Computed values

crystal & space group & case & theory & remark & result \\
\hline
CdBr2 (cadmium(II) bromide) & - & two-dimensional crystal & r2SCAN & - & lattice constant a 4.012 Å; mean distance to the nearest neighbour 2.794 Å; height between the outermost atoms 3.124 Å; mean distance from Cd to its 6 nearest neighbours 2.794 Å \\
CuPt-ordered In2PAs(11-20) & No. 160 & 6.3 Å thick film & rSCAN & - & ionization energy 5.34 eV \\
W2Mo2SSe7 & No. 6 & - & rev-vdW-DF2 & - & calculated widest gap near the Fermi level 0.846 eV; calculated gap between filled and empty levels 0.846 eV \\
Al3BN4 & No. 36 & neutral boron vacancy (V(B)), calculated in a cell of 32 atoms & r2SCAN+D3(BJ) & - & net spin moment of the cell 3 μB; largest spin moment on one atom 0.440 μB \\
Mo4Se5S3 & No. 8 & - & r2SCAN+D3(BJ) & - & volume 19.6 Å³/atom \\
LuTlPI & No. 160 & two-dimensional crystal, thickness 1 layer & rev-vdW-DF2 & - & calculated band gap 2.18 eV \\
TiTa2NbC4 & Cmmm & - & LDA & - & formation energy -0.76 eV/atom \\
PtNiCu2 & Cm & (010) surface, 4.0 Å film & EAM (force field) & - & surface energy 2.41 J/m2 \\
YSc2N3(010) & No. 12 & 4.9 Å thick film & RPBE & doubtful: it includes the strain energy of another functional's geometry & surface energy 2.45 J/m2 \\
InGaPSb & No. 26 & - & LDA & - & volume 26.3 Å³/atom \\
MgAgAs-type YAuPb(110) & - & 9.5 Å thick film & r2SCAN & - & density of states within about 0.2 eV of the Fermi level 0.384 states/eV per atom \\
ZrNBr & Pmmn & sheet, 2 layers & MACE-MPA-0+D3(BJ) (machine-learned potential) & - & cleavage energy 0.22 J/m2 \\
Pa4S7O & No. 215 & - & PBEsol & - & density 7.762 g/cm³; mean distance to the nearest neighbour 2.679 Å; lattice constant a 6.292 Å; mean distance from O to its 4 nearest neighbours 2.584 Å; mean distance from S to its 4 nearest neighbours 2.748 Å \\
NbWCrN3 & No. 156 & antimony atom occupying a niobium lattice site (Sb(Nb)) (site 1 of 2), Sb doping level: 25% & HSEsol & - & net spin moment of the cell 7.389 μB; largest spin moment on one atom 2.362 μB \\
Sb4S3Te3 & Cm & sheet, 2 layers & PBE+D3(BJ) & doubtful & ionization energy 5.62 eV \\
Mg5Al3 & No. 38 & cadmium atom occupying an aluminum lattice site (Cd(Al)) (site 2 of 3), 1 in every 24 substituted & PBE & - & density of states within about 0.4 eV of the Fermi level 0.428 states/eV per atom \\
ScAlO3 perovskite & Pnma & Ga substituting for Sc, 1 in 8 & PBEsol & - & substitution energy 4.76 eV \\
CsRbNi2Cl6 & P-6m2 & - & r2SCAN & - & formation energy -1.60 eV/atom \\
MoSeS & C2/m & sheet, 1 layer & PET-OMat-S+D3(BJ) (machine-learned potential) & - & formation energy -0.76 eV/atom \\
Ag9Ga2Sn & No. 164 & - & MS2 & doubtful: it includes the strain energy of another functional's geometry & energy of mixing from Ag3Ga and Ag3Sn in the Pm-3m structure 7.041 meV/atom \\
SnGeSeTe & No. 160 & - & MS2 & - & mean electron effective mass 0.34 m_e \\
GeSn3O8 & No. 10 & - & SevenNet-l3i5+D3(BJ) (machine-learned potential) & - & formation energy -1.71 eV/atom \\
Ge5SiN8 & I-4 & neutral N vacancy (next to 2 Ge and 1 Si), 28-atom cell & PBEsol & doubtful: the moment doesn't fit the electron count, so bands are partly filled on this k-mesh & calculated widest gap near the Fermi level 0.908 eV; calculated gap between filled and empty levels 0.000 eV \\
BaSrHf2O6 & I-42m & (100) surface, 5.8 Å film & PBEsol & - & mean distance to the nearest neighbour 2.091 Å; distance between the film's outermost nuclei 4.708 Å; shortest distance between two atoms 1.914 Å \\